Calculated properties

1. YNbO4 (P21, #4), (100)-plane biaxial strain: -2.4%, cell clamped out of plane: DFT (PBEsol) calculated energy gap 2.40 eV [measured: unstrained YNbO4 (C2/c): band gap = 4.1 eV]
2. IrMn (P4/mmm, #123), biaxial ε_∥ = +2.4%, (001) plane: DFT (PBEsol) calculated energy gap 0.00 eV
3. K2CuSbBr6 (Fm-3m, #225): HSE03 calculated energy gap 0.93 eV
4. AlCl3 (C2/m, #12), 2 GPa: DFT (r2SCAN) calculated energy gap 5.63 eV